Computed values

Formula & System & Functional & Remark & Result \\
\hline
AlMe2(OiPr) adsorbed on amorphous SiO2 with 4.1 OH per nm² & not dissociated, surface concentration 0.69E14 cm-2 & rev-vdW-DF2//r2SCAN+rVV10 & the same calculation in r2SCAN+rVV10 missed its lab check; one small patch, and a learned potential made the glass; counts from the monomer, though the vapour can be largely dimers; the surface is metastable, as it has a lower form; at best metastable, as a reacted form is lower in r2SCAN+rVV10 & adsorption energy (negative if bound) -1.65 eV \\
octafluorocyclobutane adsorbed on hydroxylated monoclinic HfO2(-111), with 2.3 terminal OH, 2.3 bridging OH and 2.3 H2O per nm² & not dissociated, surface concentration 0.76E14 cm-2 & rev-vdW-DF2//r2SCAN+rVV10 & not checked against measurements & adsorption energy (negative if bound) -0.33 eV \\
SiH$_{4}$ adsorbed on Si(110)-(1×1)-H with monolayer H termination of the top Si atoms & not dissociated, surface concentration 0.80E14 cm-2 & RPA+rSE@PBEsol//r2SCAN+rVV10 & not checked against measurements & adsorption energy (negative if bound) -0.15 eV \\
CH$_{3}$F adsorbed on Si-terminated MnP-type RhSi(011) (axes b < a < c) & - & r2SCAN+rVV10//rev-vdW-DF2 & the same calculation in rev-vdW-DF2 missed its lab check & adsorption energy E$_{ads}$ (negative = bound) -0.36 eV; E$_{form}$ (ref. CH$_{4}$(g), HF(g), H$_{2}$(g)) 0.84 eV \\
HNEt2 adsorbed on bare Rh(111) & not dissociated, surface concentration 1.01E14 cm-2 & r2SCAN+rVV10 & this method missed its lab check & adsorption energy (negative if bound) -1.68 eV \\
SrCp2 adsorbed on hydroxylated α-Al2O3(0001), with 15.3 bridging OH per nm² & coverage 0.73 per nm², intact & HSE06-D3//r2SCAN+rVV10 & not checked against measurements & adsorption energy (negative if bound) -1.99 eV \\
N2H4 adsorbed on Mo(110) precovered with 12.5 NH per nm² & 1.12 nm² cell & rev-vdW-DF2 & this method missed its lab check on clean surfaces & adsorption energy E$_{ads}$ (negative = bound) -0.73 eV; ΔΔE_ads vs. clean surface (positive = weaker binding) 1.00 eV \\
CO$_{2}$ on clean Cu(111) & not dissociated, surface concentration 1.14E14 cm-2 & vdW-DF2 & the same calculation in r2SCAN+rVV10 missed its lab check & adsorption energy (negative if bound) -0.15 eV \\
NbCl$_{5}$ adsorbed on Ru(0001) bearing a monolayer H overlayer in fcc hollows & not dissociated, surface concentration 0.99E14 cm-2 & vdW-DF2 & not checked against measurements & adsorption energy (negative if bound) -0.48 eV \\
H$_{2}$S adsorbed on β-Si$_{3}$N$_{4}$(0001) carrying 6.0 F atoms and 6.0 NH groups per square nanometre & not dissociated, surface concentration 0.67E14 cm-2 & HSE06-D3//r2SCAN+rVV10 & not checked against measurements & adsorption energy (negative if bound) -0.33 eV \\
pyrrole adsorbed on bare CoSi2(111), ending in a Si-Co-Si trilayer & not dissociated, surface concentration 0.91E14 cm-2 & vdW-DF2 & not checked against measurements & adsorption energy (negative if bound) -0.45 eV \\
hexafluorobutadiene adsorbed on fluorinated wurtzite ZnO(10-10), with 11.9 F per nm² & coverage 0.75 per nm², intact & RPBE-D3//r2SCAN+rVV10 & not checked against measurements; the surface is metastable, as it has a lower form; a bond of the surface opens & adsorption energy (negative if bound) 0.09 eV \\